DFT results

- Tl<sub>4</sub>Br<sub>3</sub>At [No. 65], In-for-Tl substitution (In<sub>Tl</sub>) (next to 2 At and 4 Br), substitution level 1/16: LDA (remark: doubtful: it includes the strain energy of another functional's geometry) substitution energy 0.36 eV
- Ti<sub>5</sub>Sn<sub>3</sub>O [No. 193], neutral O interstitial (O<sub>i</sub>), simulation box of 36 atoms: r2SCAN maximum host-atom displacement Δr<sub>max</sub> 1.141 angstrom